Simulation summary

With PBE0-D3(BJ)/SMD//B3LYP-D4 with no outer waters, we obtain for the aqueous conversion of [Cd(C2O4)(H2O)4] (octahedral, singlet, ligand bound by 2 carboxyl O) to [Cd(C2O4)(H2O)3] (trigonal bipyramidal, singlet, ligand bound by 2 carboxyl O) (balanced by liquid water; ligand, in any protonation state: oxalate) (remark: not checked against measurements) a change in standard Gibbs free energy at 25 °C of 2.6 kJ/mol.

Calculations on the gas-phase reaction SnH3(NEt2) → SnH3(NHEt) + C2H4 with PBE0-D3(BJ) yield a magnitude of the imaginary vibrational frequency at the first-order saddle point of 1090 cm^-1, an interatomic distance between carbon and hydrogen in the transition state, for the bond that breaks of 1.694 angstrom, an interatomic distance between nitrogen and carbon in the transition state, for the bond that breaks of 1.561 angstrom and a length of the incipient N-H bond at the first-order saddle point of 1.150 angstrom.

With r²SCAN-D4//ωB97X-D3(BJ), we obtain for electron-impact dissociative attachment of Si2H3 gas forming SiH2Si and H⁻ (parent molecule: disilenyl radical) (remark: not checked against measurements) a thermochemical onset at 0 K of 2.25 eV.

Calculations on gaseous Hf(O)H2⁺ (doublet, rearranged, cation of: dihydridooxohafnium) with ωB97X-D3(BJ) yield a zero-point vibrational energy of 0.493 eV.

Calculations on one H2O molecule in a-SiOCN (11 at.% H, Si40O40N18C10H14 supercell) (lowest-energy site in one cell, centered 1.97 Å from the nearest atom of the pristine glass, shortest contact H–O 1.88 Å) with r²SCAN on r²SCAN+rVV10 geometries (remark: not checked against measurements; the glass is a bond-switching model; for the intact gas, which may also react with the glass) yield an energy of solution from the gas phase (negative if energetically favourable) of -0.63 eV.

Calculations on an O atom (bonded to 2 In and 1 Ga; 3.26 Å from the defect) at an O vacancy (charge 0; the missing O was bonded to 2 In and 1 Ga; nearest metals In at 1.5 Å, In at 1.8 Å, Ga at 1.9 Å, Ga at 3.5 Å and In at 3.6 Å) in amorphous In-Ga-O with In:Ga = 2:1 with r²SCAN (remark: such values missed their lab check; a learned potential made the glass) yield a ¹⁷O C_Q of 4.48 MHz and a quadrupolar asymmetry parameter ηQ of 0.22.

Calculations on an O atom (neighbours Ga at 1.86 Å (which has 4 O), Zn at 1.98 Å (5 O), Ga at 2.09 Å (6 O), In at 2.39 Å (3 O); 3.49 Å from the defect) at an O vacancy (charge 0; the missing O was bonded to 1 In, 1 Ga and 2 Zn; nearest metals In at 1.5 Å, Ga at 1.8 Å, Zn at 2.2 Å, Zn at 2.7 Å and Ga at 3.5 Å) in amorphous InGaZnO4 cooled from the melt at 3 K/ps with r²SCAN (remark: such values missed their lab check; a learned potential made the glass; includes a lasting rearrangement of the glass) yield a ¹⁷O C_Q of 2.99 MHz and a quadrupolar asymmetry parameter ηQ of 0.80.

With PW6B95-D3(BJ)//ωB97X-D3(BJ), we obtain for the bimolecular gas-phase addition step HCl + WO2Cl2 → WO(OH)Cl3 (remark: not checked against measurements) a reaction enthalpy ΔHr (298 K) of -37.5 kJ/mol.

Calculations on the reaction CH3CH2OH* → CH3CH2O* + H* on Ru(0001) precovered with 1.9 (Cp) per nm² (1.59 nm² cell) with r²SCAN+rVV10//rev-vdW-DF2 (remark: the same calculation in rev-vdW-DF2 missed its lab check on clean surfaces' barriers; the clean surface's cell may differ in width) yield a transition-state energy relative to that on the clean surface, both referenced to the gas phase of -0.03 eV.

Calculations on SiHI(ads) on the mixed Ni–Si termination of NiSi(010) (unit cell edges b < a < c) with RPBE//rev-vdW-DF2 (remark: the same calculation in rev-vdW-DF2 missed its lab check) yield a formation energy relative to SiH4(g), HI(g) and H2(g) of -1.33 eV.

With HSE06, we obtain for Mg on Ti's site next to a vacancy of O in anatase TiO2 (I41/amd) (in its lowest form at each charge) (remark: not checked against measurements) a P_min (q = 0), lowest principal value of the elastic dipole tensor Pij (P > 0 for expansion) of 3.7 eV, a middle principal value of the elastic dipole tensor Pij at q = 0 (positive = expands the crystal) of 5.8 eV and a largest eigenvalue of the defect force-dipole tensor at charge 0 (positive when the defect expands the lattice) of 10.4 eV.

With r²SCAN, we obtain for defect complex of an oxygen vacancy and an added fluorine atom near the a-HfO2/a-InGa3Zn2O8 heterointerface (0.7 angstroms inside the InGa3Zn2O8 (amorphous) from interface 1) (remark: one site in one model; a nearby site is lower; a lower state of another sort isn't counted; a lower structure may be missing; not checked against measurements) a binding energy of F relative to a free F atom (positive if bound), Fermi level at the VBM of amorphous InGa3Zn2O8 of 2.84 eV, an energy released on binding a free F atom, with the Fermi level at mid-gap of amorphous InGa3Zn2O8 of 3.70 eV and a binding energy with respect to atomic F (positive = exothermic binding) at EF = EC of amorphous InGa3Zn2O8 of 4.55 eV.